First-principles data

Formula, Symmetry, System, Method, EA [eV]
orthorhombic RbHS (rubidium hydrogen sulfide), Cmcm, "(100) facet, 7.3 Å film", MS1, 0.93
monoclinic LaCoN3 (lanthanum cobalt nitride), C2/m, "(010) facet, 4.0 Å film", HSE06, 2.11